First-principles data

BaAu2GaSi (P4/nmm), (100) surface, 9.1 Å film by r2SCAN -> average nearest-neighbor distance ⟨dNN⟩ 2.722 Å, slab thickness between the outermost nuclei 7.120 Å, shortest interatomic distance 2.462 Å
KLiCu2Cl4 (010) surface (I222, no. 23), 11.0 Å thick film by HSE06 -> ionization potential (IP) 6.72 eV
BaCrSeO6 (C2) by mBJ -> calculated widest gap in the density of states around EF 2.393 eV, calculated energy gap between occupied and unoccupied states 2.393 eV
Ru3Ir (10-10) surface (P6_3/mmc, no. 194), 9.3 Å thick film by r2SCAN+rVV10 -> calculated VBM–CBM gap 0.00 eV